First-principles data

| compound | case | theory | remark | result |
|---|---|---|---|---|
| gaseous V(O)Me2⁻ | triplet, anion of: dimethyloxovanadium | ωB97X-D3(BJ) | - | zero-point energy 1.901 eV |
| gaseous P(SH)2 | name: bis(sulfanyl)phosphorus | ωB97X-D3(BJ) | - | zero-point energy 0.547 eV; lowest harmonic wavenumber 165 cm-1; highest harmonic wavenumber 2749 cm-1 |
| gaseous W(NO)⁺ | quintet, cation of: nitrosyltungsten | ωB97X-D3(BJ) | a ground state's spin is unsure | zero-point energy 0.186 eV |
| gaseous WI2 | name: tungsten diiodide | ωB97X-D3(BJ) | - | zero-point energy 0.029 eV |
| gaseous AlHMeCl⁺ | doublet, cation of: chlorohydrido(methyl)aluminium | ωB97X-D3(BJ) | - | zero-point energy 1.129 eV; lowest harmonic wavenumber 58 cm-1; highest harmonic wavenumber 3250 cm-1 |
| gaseous Mo(CO)4(NH3) | name: amminetetracarbonylmolybdenum | ωB97X-D3(BJ) | - | zero-point energy 1.948 eV |
| gaseous CFCl3 | name: trichlorofluoromethane | ωB97X-D3(BJ) | - | zero-point energy 0.317 eV; lowest harmonic wavenumber 249 cm-1; highest harmonic wavenumber 1119 cm-1 |
| gaseous WF5(OiPr) | name: pentafluoro(isopropoxo)tungsten | ωB97X-D3(BJ) | - | zero-point energy 3.034 eV |
| gaseous InMePh⁻ | singlet, anion of: methyl(phenyl)indium | ωB97X-D3(BJ) | - | zero-point energy 3.359 eV |
| gaseous AsMe2(NHMe)⁺ | doublet, cation of: dimethyl(methylamino)arsine | ωB97X-D3(BJ) | - | zero-point energy 3.526 eV |
| gaseous SiH3(OSiMe3) | name: (trimethylsiloxy)silane | ωB97X-D3(BJ) | - | zero-point energy 3.858 eV |
| gaseous Al(OEt) | name: ethoxoaluminium | ωB97X-D3(BJ) | - | zero-point energy 1.919 eV |
| gaseous HfCl4(NMe3)⁺ | doublet, in loosely held pieces, cation of: tetrachloro(trimethylamine)hafnium | ωB97X-D3(BJ) | - | zero-point energy 3.411 eV |
| gaseous Ti(NEtMe)4 | name: tetrakis(ethylmethylamido)titanium | ωB97X-D3(BJ) | - | zero-point energy 12.071 eV |
| gaseous SiClBr2⁺ | singlet, cation of: dibromochlorosilyl radical | ωB97X-D3(BJ) | - | zero-point energy 0.136 eV |
| gaseous GaCl(NMe3)⁺ | doublet, cation of: chloro(trimethylamine)gallium | ωB97X-D3(BJ) | - | zero-point energy 3.411 eV |
| gaseous GaCl2(NMe2)⁻ | doublet, anion of: dichloro(dimethylamido)gallium | ωB97X-D3(BJ) | - | zero-point energy 2.271 eV |
| gaseous Mo(NH2)4⁺ | doublet, cation of: tetraamidomolybdenum | ωB97X-D3(BJ) | - | zero-point energy 2.792 eV |
| gaseous GeF4(PH3)⁻ | doublet, in loosely held pieces, anion of: tetrafluoro(phosphine)germanium | ωB97X-D3(BJ) | - | zero-point energy 0.914 eV |
| gaseous GaMe2(SiH3)⁺ | doublet, cation of: dimethyl(silyl)gallium | ωB97X-D3(BJ) | - | zero-point energy 2.597 eV |
| gaseous InMe(OSiMe3)⁺ | singlet, cation of: methyl(trimethylsiloxo)indium | ωB97X-D3(BJ) | - | zero-point energy 4.137 eV |
| gaseous Nb(NMe2)⁻ | quartet, anion of: (dimethylamido)niobium | ωB97X-D3(BJ) | - | zero-point energy 2.193 eV |
| gaseous BEtCl⁺ | singlet, cation of: chloro(ethyl)boron | ωB97X-D3(BJ) | - | zero-point energy 1.902 eV |
| gaseous ZnH(NH2)⁺ | doublet, cation of: amidohydridozinc | ωB97X-D3(BJ) | - | zero-point energy 0.815 eV; lowest harmonic wavenumber 372 cm-1; highest harmonic wavenumber 3532 cm-1 |